Calculated properties

InGaZnO4 in the amorphous state, Ga atom (with a share of the trapped electrons; neighbours O at 1.93, 1.94 and 2.00 Å; nearest metal In at 2.63 Å; 1.86 Å from the defect) at an O vacancy (charge 0; the missing O was bonded to 1 In and 2 Ga; nearest metals Ga at 1.9 Å, In at 2.2 Å, Ga at 3.0 Å, In at 3.0 Å and Zn at 3.5 Å) / r²SCAN ΔSCF (remark: not checked against measurements; a learned potential made the glass; includes a lasting rearrangement of the glass) / ΔBE(Ga 2p) relative to the Ga mean in the defect-free film: -0.15 eV